Simulation summary

Formula, Space group, Case, Method, Remark, Result
Ga2Bi2S5, P-3m1, -, rev-vdW-DF2, -, electronic density of states near the Fermi level (within about 0.2 eV) 0.181 states/eV per atom
FeNi4Zn3, P4/mmm, "(001) biaxial strain, ε = +1%", PBEsol+DMFT, -, calculated band gap 0.00 eV
SrHfP2O8, P-3, -, DFT-PBEsol, -, me* 0.65 m₀
FeCo9Pt2, P3m1, -, DFT-PBEsol, -, formation energy 0.05 eV/atom
Ti6SnBi2, P-62m, -, DFT-PBEsol, -, Hill shear modulus 29.82 GPa; E_Hill 82.13 GPa; elastic stiffness c11 154.4 GPa; elastic stiffness c12 116.0 GPa; elastic stiffness c13 83.64 GPa; elastic stiffness c33 137.0 GPa
In2Se, P6_3/mmc, at 4 GPa, DFT-r2SCAN, -, electronic density of states near the Fermi level (within about 0.2 eV) 0.393 states/eV per atom; enthalpy with the Pnnm phase taken as zero -52.84 meV/atom
WReS2Te2, P-3m1, -, r2SCAN+D3(BJ), -, formation energy -0.32 eV/atom
V4W3, R-3m, -, DFT-r2SCAN, -, ρ 12.48 g/cc; avg. NN distance rNN 2.639 angstrom; unit-cell edge length a 4.335 angstrom; unit-cell edge length c 18.53 angstrom; ⟨d⟩ from the W site to its 8 NNs 2.650 angstrom
LaIrAs, I4_1md, uniaxially strained by -3% along [100], DFT-PBEsol, -, cell volume per atom 21.4 Å3/atom
Bi2S2Se, R-3m, -, rev-vdW-DF2, -, me* 0.17 m₀
Hg4Cd3Se2Te5, R3m, -, DFT-r2SCAN, -, formation energy -0.37 eV/atom
Pb3CdSnTe5, R3m, +1.6% biaxial strain in the (0001) plane, DFT-HSE06, -, calculated band gap 0.90 eV
Rh8Au, I4/mmm, "(001) biaxial strain, ε = -2%", DFT-r2SCAN, -, cell volume per atom 13.9 Å3/atom
Zn3SiS2F6, P-3m1, -, DFT (LDA), -, calculated band gap 3.31 eV
K3NiO2, P4_2/mnm, -, DFT-r2SCAN, -, formation energy -1.19 eV/atom
GeH3Cl, Cmc2_1, at 1 GPa, HSE06+D3, without LO-TO splitting, maximum zone-center phonon frequency (no LO-TO splitting) 2239 cm^-1
Ga2In2B2AsSb5, Pmm2, at 4.5 GPa, DFT-HSE06, -, calculated band gap 0.51 eV
antiperovskite Lu3AlC, Pm-3m, -, SCAN, -, electronic density of states near the Fermi level (within about 0.2 eV) 0.138 states/eV per atom
GeSiCSn, I212121, -1% uniaxial strain along [010], GW (G0W0 from r2SCAN), -, "calculated direct gap Eg,dir 1.184 eV"
PtAu4Mg4, I4/mmm, -, DFT-r2SCAN, -, calculated band gap 0.00 eV
TiP2O6F2, P-3, -, mBEEF, doubtful, mh* (harmonic average over directions) 4.594 m₀
La3CuSnSe7, P6_3, "(0001) biaxial strain, ε = +1%", DFT-PBEsol, -, energy relative to the unstrained structure 1.351 meV/atom; mean in-plane normal stress in the tension-positive convention 0.883 GPa
Ti3S2Se2Te2, P3m1, -, r2SCAN+rVV10, doubtful: it includes the strain energy of another functional's geometry, formation energy -1.05 eV/atom
Bi4Se3Te3, R3m, "uniaxial [11-20] strain of +2.4%, laterally clamped", HSE06+D3, -, avg. NN distance rNN 3.001 angstrom; minimum first-shell distance around Bi 2.861 angstrom; longest Bi–neighbour distance in the first coordination sphere 3.110 angstrom